DFT results

(111) facet of SrF2, reaction Sr(en)* + 2 F* → Sr vacancy + SrF2(en)(g) (en = ethylenediamine) at a top Sr atom (originally bonded to 7 F), 1.29 nm² surface cell
functional: rev-vdW-DF2//r²SCAN+rVV10
remark: not checked against measurements
energy cost of releasing the etch product from the surface into the gas phase: 5.67 eV

(001) facet of CuCl2, reaction Cu(PEt3)2* + 2 Cl* → Cu vacancy + CuCl2(PEt3)2(g) at a top Cu atom (originally bonded to 4 Cl), 1.67 nm² surface cell
functional: HSE06-D3(BJ)//r²SCAN+rVV10
remark: not checked against measurements; a lower magnetic state may exist; a state may be metastable; a structure isn't fully relaxed; another spin state is close in energy; includes a change of distant moments; its electronic state is in doubt
energy cost of releasing the etch product from the surface into the gas phase: 2.46 eV

SnF4(001), reaction Sn(DME)* + 4 F* → Sn vacancy + SnF4(DME)(g) (DME = 1,2-dimethoxyethane) at a top Sn atom (originally bonded to 6 F), 1.65 nm² cell
functional: ωB97M-V//r²SCAN+rVV10
remark: not checked against measurements
energy cost of releasing the etch product from the surface into the gas phase: 4.00 eV

F-terminated bixbyite In2O3(111) (3.4 F nm⁻²), reaction In(tfac)3* → In vacancy + In(tfac)3(g) (tfac = trifluoroacetylacetonate) at a top In atom (originally bonded to 3 O and 3 F), 1.78 nm² surface cell
functional: rev-vdW-DF2//r²SCAN+rVV10
remark: not checked against measurements; a state may be metastable
energy cost of releasing the etch product from the surface into the gas phase: 2.09 eV

(110) facet of CuCl, reaction Cu(SMe2)* + Cl* → Cu vacancy + CuCl(SMe2)(g) at a top Cu atom (originally bonded to 3 Cl), 1.60 nm² surface cell
functional: rev-vdW-DF2//r²SCAN+rVV10
remark: not checked against measurements; the whole slab distorted, so it may not be the real surface
energy cost of releasing the etch product from the surface into the gas phase: 1.65 eV

(100) HfF4 with one additional HfF4 unit, reaction Hf(NMe2)2* + 2 F* → HfF2(NMe2)2(g) at the added Hf atom (originally bonded to 6 F), 1.52 nm² surface cell
functional: rev-vdW-DF2//r²SCAN+rVV10
remark: not checked against measurements
energy cost of releasing the etch product from the surface into the gas phase: 1.71 eV

(110) facet of ZnF2, reaction Zn(CH3COO)2* → Zn vacancy + Zn(CH3COO)2(g) at a top Zn atom (originally bonded to 5 F), 1.65 nm² surface cell
functional: ωB97M-V//r²SCAN+rVV10
remark: not checked against measurements; a state may be metastable
energy cost of releasing the etch product from the surface into the gas phase: 4.36 eV

ZrF4 in amorphous form, reaction Zr(C2H5)3* + F* → Zr vacancy + ZrF(C2H5)3(g) at a top Zr atom (originally bonded to 6 F), 1.39 nm² surface cell
functional: ωB97M-V//r²SCAN+rVV10
remark: not checked against measurements; one site of one small amorphous model
energy cost of releasing the etch product from the surface into the gas phase: 2.75 eV

fluorinated monoclinic HfO2(-111), with 18.3 F per nm², reaction Hf(hfac)2* + 2 F* → Hf vacancy + HfF2(hfac)2(g) at a top Hf atom (originally bonded to 6 F; already out on the surface, 6.3 Å from its lattice site), in a rebuilt form of the surface, 1.31 nm² cell
functional: HSE06-D3(BJ)//r²SCAN+rVV10
remark: not checked against measurements; crowded by its periodic images; the surface has many rebuilt forms, and lower ones may exist; the surface is metastable, as it has a lower form
energy cost of releasing the etch product from the surface into the gas phase: 3.28 eV

clean Cu2O(111), reaction CuCl(py)* + H* (on O) → Cu vacancy holding 1 H + CuCl(py)(g) (py = pyridine) at a top Cu atom (originally bonded to 1 O), 1.24 nm² surface cell
functional: r²SCAN+rVV10
remark: not checked against measurements; its electronic state is in doubt
energy cost of releasing the etch product from the surface into the gas phase: 2.96 eV

(10-14) facet of MnCl2, reaction Mn(OiPr)* + Cl* → Mn vacancy + MnCl(OiPr)(g) at a top Mn atom (originally bonded to 5 Cl), 1.58 nm² surface cell
functional: rev-vdW-DF2//r²SCAN+rVV10
remark: not checked against measurements
energy cost of releasing the etch product from the surface into the gas phase: 2.50 eV

(01-12) GaF3 with one additional GaF3 unit, reaction GaBr* + 2 F* → GaF2Br(g) at the added Ga atom (originally bonded to 6 F), 2.01 nm² surface cell
functional: HSE06-D3(BJ)//r²SCAN+rVV10
remark: not checked against measurements
energy cost of releasing the etch product from the surface into the gas phase: 2.42 eV

fluorinated α-Al2O3(0001) with 10.2 F/nm², reaction Al(OiPr)2* + F* → Al vacancy + AlF(OiPr)2(g) at a top Al atom (originally bonded to 3 F and 3 O), rebuilt surface structure, A_cell = 1.37 nm²
functional: RPBE//r²SCAN+rVV10
remark: not checked against measurements; the surface has many rebuilt forms, and lower ones may exist
energy cost of releasing the etch product from the surface into the gas phase: 3.70 eV

(10-14) facet of FeCl2, reaction FeI2* → Fe vacancy + FeI2(g) at a top Fe atom (originally bonded to 5 Cl), 1.50 nm² surface cell
functional: RPBE//r²SCAN+rVV10
remark: not checked against measurements; includes a rearrangement of the surface; its electronic state is in doubt; the vacancy's form may be peculiar to r2SCAN+rVV10
energy cost of releasing the etch product from the surface into the gas phase: 0.03 eV

α-PdCl2(110) surface, reaction Pd(PMe3)2* + 2 Cl* → Pd vacancy + PdCl2(PMe3)2(g) at a top Pd atom (originally bonded to 4 Cl), 1.55 nm² surface cell
functional: HSE06-D3(BJ)//r²SCAN+rVV10
remark: not checked against measurements; a state may be metastable
energy cost of releasing the etch product from the surface into the gas phase: 3.58 eV

clean CaO(100), reaction Ca(tfac)2* + 2 H* (on O) → Ca vacancy holding 2 H + Ca(tfac)2(g) (tfac = trifluoroacetylacetonate) at a top Ca atom (originally bonded to 5 O), 1.37 nm² surface cell
functional: RPBE//r²SCAN+rVV10
remark: not checked against measurements
energy cost of releasing the etch product from the surface into the gas phase: 1.37 eV

(01-12) FeF3 at the fivefold site, reaction Fe(acac)2* + F* → Fe vacancy + FeF(acac)2(g) at a top Fe atom (originally bonded to 5 F), 1.33 nm² surface cell
functional: ωB97M-V//r²SCAN+rVV10
remark: not checked against measurements; a state may be metastable; crowded by its periodic images
energy cost of releasing the etch product from the surface into the gas phase: 4.46 eV

fluorinated MgO(111), with 13.1 F per nm², reaction MgCl2* → Mg vacancy + MgCl2(g) at a top Mg atom (originally bonded to 3 O and 3 F), 1.22 nm² cell
functional: ωB97M-V//r²SCAN+rVV10
remark: not checked against measurements; a state may be metastable
energy cost of releasing the etch product from the surface into the gas phase: 5.08 eV

α-AlF3(11-20) surface, reaction Al(NH3)2* + 3 F* → Al vacancy + AlF3(NH3)2(g) at a top Al atom (originally bonded to 5 F), 1.39 nm² surface cell
functional: HSE06-D3(BJ)//r²SCAN+rVV10
remark: not checked against measurements; a state may be metastable
energy cost of releasing the etch product from the surface into the gas phase: 4.72 eV

(110) facet of CuBr, reaction CuCl* → Cu vacancy + CuCl(g) at a top Cu atom (originally bonded to 3 Br), 1.78 nm² surface cell
functional: rev-vdW-DF2//r²SCAN+rVV10
remark: not checked against measurements; the whole slab distorted, so it may not be the real surface
energy cost of releasing the etch product from the surface into the gas phase: 2.50 eV

fluorinated anatase TiO2(101) at 10.3 F/nm², reaction Ti(HCOO)3* + F* → Ti vacancy + TiF(HCOO)3(g) at a top Ti atom (originally bonded to 4 O and 2 F), 1.16 nm² surface cell
functional: rev-vdW-DF2//r²SCAN+rVV10
remark: not checked against measurements
energy cost of releasing the etch product from the surface into the gas phase: 2.86 eV

(10-14) CoCl2 with one additional CoCl2 unit, reaction Co(HCOO)2* → Co(HCOO)2(g) at the added Co atom (originally bonded to 4 Cl), 1.49 nm² surface cell
functional: r²SCAN+rVV10
remark: not checked against measurements
energy cost of releasing the etch product from the surface into the gas phase: 2.16 eV

NiCl2(10-14) with one added NiCl2 unit, reaction NiBr2* → NiBr2(g) at the added Ni atom (originally bonded to 4 Cl), 1.44 nm² cell
functional: ωB97M-V//r²SCAN+rVV10
remark: not checked against measurements
energy cost of releasing the etch product from the surface into the gas phase: 1.49 eV

(0001) facet of LaF3, reaction La(CH3CN)2* + 3 F* → La vacancy + LaF3(CH3CN)2(g) at a top La atom (originally bonded to 9 F), 1.33 nm² surface cell
functional: r²SCAN+rVV10
remark: not checked against measurements; a state may be metastable
energy cost of releasing the etch product from the surface into the gas phase: 5.45 eV